Calculated properties

At the GW (G0W0@r2SCAN) level, Ga3NP2(010) (Imm2, #44) (5.5 Å film) shows a calculated band gap Eg of 2.1 eV.
At the optPBE-vdW level, Al2BAs3(010) (Imm2, #44) (5.7 Å film) shows an E_surf of 1.1 J m⁻².
According to EAM (force field), Pt2AuAg3 (P-3m1) has a softest optical mode frequency at q = 0 (negative if unstable) of 54.91 cm⁻¹.
At the r²SCAN level, Y6Ga6Se2S (C2/m, #12) shows an average distance from Se to its 6 nearest neighbors of 2.932 Å and an average distance from S to its 6 nearest neighbors of 2.882 Å.
At the HISS level, CuBiO3(001) (P21/c, #14) (16.7 Å film) shows a calculated band gap Eg of 2.3 eV.
At the GGA-PBEsol level, ZrRh3Ge2 (P63/mmc, #194) shows a bulk modulus of 207 GPa.
According to LDA, a neutral Si vacancy (next to 4 Ge) in Si2GeSn (R3m) (32-atom cell, from the pure elements) has a formation energy of 2.3 eV.
At the GGA-PBEsol level, SrScCuTe3(110) (Cmcm, #63) (8.0 Å film) shows an E_surf of 0.5 J m⁻².